| Crystal | Symmetry | System | Method | Remark | Result |
|---|---|---|---|---|---|
| bixbyite indium oxide | - | P substitutional on O (PO), spin-polarized, total moment 1 μB at charge state +4 and 0 μB at charge state +3 | HSE06 | it has rearranged away from the named sites; one charge is never the lowest (negative U); one vibration describes it poorly; the host also self-traps holes; such barriers missed their lab check, and real ones can be far lower | classical activation energy for hole capture at charge +3, from the CC diagram 0.04 eV; Marcus barrier for hole capture in charge state +3 0.05 eV |
| alpha-alumina | - | Ga substitutional on Al (GaAl), spin-polarized, total moment 1 μB at charge state -1 and 0 μB at charge state -2 | HSE06 | one charge is never the lowest (negative U); such barriers missed their lab check, and real ones can be far lower | height of the crossing point above the initial-state minimum in the configuration coordinate diagram, electron capture at q = -1 0.08 eV; non-radiative electron-capture barrier by Marcus theory, starting from charge state -1 0.07 eV |
| 4H-silicon carbide | P63mc, hexagonal | O substitutional on C (OC), at a hexagonal (h) C lattice site, total spin moment 0 μB in the +2 charge state and 1 μB in the +1 charge state | HISS | such barriers missed their lab check, and real ones can be far lower | classical activation energy for hole capture at charge +1, from the CC diagram 2.40 eV; Marcus barrier for hole capture in charge state +1 1.02 eV |
| InGaZnO4 | P2/m | Au on Ga's site, with its cations ordered, net spin 1 μB at charge +1 and 0 μB at charge 0 | HSE06 | such barriers missed their lab check, and real ones can be far lower | height of the crossing point above the initial-state minimum in the configuration coordinate diagram, electron capture at q = +1 0.58 eV; non-radiative electron-capture barrier by Marcus theory, starting from charge state +1 0.63 eV; classical activation energy for hole capture at charge 0, from the CC diagram 0.01 eV; Marcus barrier for hole capture in charge state 0 0.01 eV |
| beta-silicon nitride | - | As substitutional on N (AsN), 3-coordinate N site, mean N–Si bond length 1.74 Å, spin-only moments 1 μB (charge -1) and 0 μB (charge -2), charge -1 in a higher-lying local minimum | r²SCAN | one charge is never the lowest (negative U); such barriers missed their lab check, and real ones can be far lower | height of the crossing point above the initial-state minimum in the configuration coordinate diagram, electron capture at q = -1 0.25 eV; non-radiative electron-capture barrier by Marcus theory, starting from charge state -1 0.36 eV; Marcus barrier for hole capture in charge state -2 1.31 eV |
| diamond cubic Si | Fd-3m | Se on Si's site, net spin 0 μB at charge +2 and 1 μB at charge +1 | DD-r²SCAN | such barriers missed their lab check, and real ones can be far lower | classical activation energy for hole capture at charge +1, from the CC diagram 1.77 eV; Marcus barrier for hole capture in charge state +1 1.58 eV |
| alpha-quartz SiO2 | P3221 | vacancy of O next to a vacancy of Si, net spin 1 μB at charge -1 and 0 μB at charge -2 | HSE06 | it has rearranged away from the named sites; the carrier changes its orbital on the way; from an extrapolated curve; such barriers missed their lab check, and real ones can be far lower | classical activation energy for hole capture at charge -2, from the CC diagram 1.29 eV |
| wurtzite GaN | P63mc | vacancy of N, net spin 1 μB at charge +2 and 0 μB at charge +1 | DD-r²SCAN | one charge is never the lowest (negative U); such barriers missed their lab check, and real ones can be far lower | height of the crossing point above the initial-state minimum in the configuration coordinate diagram, electron capture at q = +2 1.24 eV; non-radiative electron-capture barrier by Marcus theory, starting from charge state +2 1.26 eV; classical activation energy for hole capture at charge +1, from the CC diagram 0.01 eV; Marcus barrier for hole capture in charge state +1 0.01 eV |
| monoclinic hafnium oxide | - | N substitutional on O (NO), on O bonded to 3 Hf at 2.08 Å on average, magnetization 0 μB per cell at charge +5 and 1 μB per cell at charge +4 | DD-r²SCAN | it has rearranged away from the named sites; an unsure charge correction; the host also self-traps holes; such barriers missed their lab check, and real ones can be far lower | classical activation energy for hole capture at charge +4, from the CC diagram 0.08 eV; Marcus barrier for hole capture in charge state +4 0.08 eV |
| w-aluminum nitride | - | Y–vacancy defect pair (YAl–VAl), total magnetization (μB): 2 for q = -1, 1 for q = -2, metastable minimum for q = -2 | HISS | from an extrapolated curve; such barriers missed their lab check, and real ones can be far lower | height of the crossing point above the initial-state minimum in the configuration coordinate diagram, electron capture at q = -1 2.28 eV; classical activation energy for hole capture at charge -2, from the CC diagram 1.28 eV |
| m-zirconia | - | Os substitutional on Zr (OsZr), total magnetization (μB): 0 for q = -2, 1 for q = -3, metastable minimum for q = -2 | r²SCAN | a lower electronic state was found; one charge is never the lowest (negative U); such barriers missed their lab check, and real ones can be far lower | height of the crossing point above the initial-state minimum in the configuration coordinate diagram, electron capture at q = -2 0.12 eV; non-radiative electron-capture barrier by Marcus theory, starting from charge state -2 0.12 eV |
| beta-Ga2O3 | C2/m | vacancy of Ga, on the Ga site with 4 O neighbours at a mean 1.84 Å, net spin 1 μB at charge -2 and 0 μB at charge -3, in a metastable form at charge -3 | HISS | one charge is never the lowest (negative U); an unsure charge correction; such barriers missed their lab check, and real ones can be far lower | height of the crossing point above the initial-state minimum in the configuration coordinate diagram, electron capture at q = -2 0.15 eV; non-radiative electron-capture barrier by Marcus theory, starting from charge state -2 0.15 eV |
| diamond-cubic germanium | Fd-3m, cubic | substitutional Cr (CrGe), spin-polarized, total moment 3 μB at charge state -1 and 4 μB at charge state -2 | HSE06 | the carrier changes its orbital on the way; this level is far from its measurements; from an extrapolated curve; such barriers missed their lab check, and real ones can be far lower | classical activation energy for hole capture at charge -2, from the CC diagram 0.81 eV |
| zinc-blende Si0.5Ge0.5 | F-43m, cubic | Tc substitutional on Si (TcSi), ordered alloy, total magnetic moment 1 μB for q = 0 and 0 μB for q = -1 | HISS | such barriers missed their lab check, and real ones can be far lower | height of the crossing point above the initial-state minimum in the configuration coordinate diagram, electron capture at q = 0 1.29 eV; non-radiative electron-capture barrier by Marcus theory, starting from charge state 0 1.57 eV; Marcus barrier for hole capture in charge state -1 1.68 eV |
| rutile titanium dioxide | P42/mnm, tetragonal | Ag substitutional on Ti (AgTi), spin-polarized, total moment 0 μB at charge state +1 and 1 μB at charge state 0 | r²SCAN | the same atoms are lower as another defect; depends on the cell's size; the host also self-traps holes; such barriers missed their lab check, and real ones can be far lower | classical activation energy for hole capture at charge 0, from the CC diagram 0.07 eV; Marcus barrier for hole capture in charge state 0 0.07 eV |
| cubic gallium arsenide | - | As vacancy defect (VAs), spin-polarized, total moment 1 μB at charge state 0 and 0 μB at charge state -1 | DD-r²SCAN | one charge is never the lowest (negative U); one vibration describes it poorly; such barriers missed their lab check, and real ones can be far lower | height of the crossing point above the initial-state minimum in the configuration coordinate diagram, electron capture at q = 0 0.01 eV |